- MnPd2O6 (space group P-31m), (0001) surface, ending in 3 O over MnPd2, from the bulk band edges: HSE06 electron affinity 6.35 eV
- orthorhombic thulium iron oxide TmFeO3 (space group Pnma), (001) surface plane, 2 O termination above O, from the bulk band edges: r²SCAN+U (remark: 4f levels left out) electron affinity 3.34 eV
- hexagonal aluminum rhodium oxide AlRhO3 (space group P6_3/mmc), (10-11) surface plane, half a plane of Rh termination above 2 O, from the bulk band edges: r2SCAN electron affinity 3.40 eV
- tetragonal Al2S3, (001) surface plane, 2 S termination above 2 Al, from the bulk band edges: r2SCAN electron affinity 4.07 eV
- CoSb2O4 (space group P42/m), (210) surface, ending in half a plane of Co over SbO2, from the bulk band edges: r²SCAN+U electron affinity 3.21 eV
- monoclinic gadolinium yttrium oxide Gd3Y13O24 (space group C2), (21-1) surface plane, 3 O termination above 3 O, 3 O, 3 O and GdY5, from the bulk band edges: r2SCAN electron affinity 1.61 eV
- monoclinic Sr2MgTeO6 (space group C2/m), (001) surface plane, half a plane of Mg termination above O, from the bulk band edges: r2SCAN electron affinity 1.06 eV
- monoclinic strontium cobalt ruthenium oxide Sr3CoRuO6 (space group C2/c), (001) surface plane, Sr termination above O, from the bulk band edges: r²SCAN+U electron affinity 2.09 eV
- trigonal magnesium niobium oxide Mg3Nb6O11 (space group P-3m1), (01-11) surface plane, half a plane of Mg termination above Nb4O5, from the bulk band edges: HSE06 electron affinity 2.93 eV
- tetragonal PrZnSbO (space group P4/nmm), (101) surface plane, Sb termination above ZnO, from the bulk band edges: r2SCAN (remark: 4f levels left out) electron affinity 3.99 eV
- Mg2Cd2Te3Se (space group C2), (11-1) surface, ending in CdTe over Te, from the bulk band edges: HSE06 electron affinity 4.01 eV
- GeSi3 (space group P-4m2), (101) surface, ending in GeSi over 2 Si, from the bulk band edges: r2SCAN electron affinity 4.65 eV
- AgPS (space group Pnma), (010) surface, ending in AgPS over AgPS, from the bulk band edges: r2SCAN electron affinity 4.81 eV
- Rb2SiAs2 (space group Ibam), (130) surface, ending in Rb over As and As, from the bulk band edges: r²SCAN+rVV10 electron affinity 0.71 eV
- Ba4Zr3TiO12 (space group I4mm), (110) surface, ending in half a plane of O over Ba2ZrTiO2, from the bulk band edges: r2SCAN electron affinity 2.96 eV
- orthorhombic MnFeO(BO3) (space group Pnma), (010) surface plane, MnFeO(BO3) termination above MnFeO(BO3), from the bulk band edges: HSE06 electron affinity 3.39 eV
- orthorhombic AgBF4 (space group Pnma), (100) surface plane, F termination above 2 F (out of 3 F), B, F (out of 3 F), Ag and F, from the bulk band edges: r2SCAN electron affinity 5.55 eV
- 1:2 ordered perovskite Ba3NiNb2O9, (01-12) surface plane, half a plane of O termination above Ba, from the bulk band edges: HSE06 electron affinity 2.00 eV
- cubic cesium platinum hydride Cs2PtH6 (space group Fm-3m), (331) surface plane, 2 H termination above Cs, from the bulk band edges: HSE06 electron affinity 1.08 eV
- triclinic strontium silver iridium oxide Sr2AgIrO6 (space group P-1), (010) surface plane, O termination above O and O, from the bulk band edges: r2SCAN electron affinity 4.99 eV
- trirutile-type Al2TeO6, (110) surface plane, 3 O termination above Al4Te2O6, from the bulk band edges: HSE06 electron affinity 5.13 eV
- Ba3CaRu2O9 (space group P-3m1), (01-11) surface, ending in O over Ba3O, from the bulk band edges: HSE06 electron affinity 1.92 eV
- tetragonal Sr4As2O (space group I4/mmm), (101) surface plane, Sr termination above As, from the bulk band edges: HSE06 electron affinity 1.02 eV
- BiAuOTe (space group P4/nmm), (001) surface, ending in half a plane of Au over Te, from the bulk band edges: r2SCAN electron affinity 4.85 eV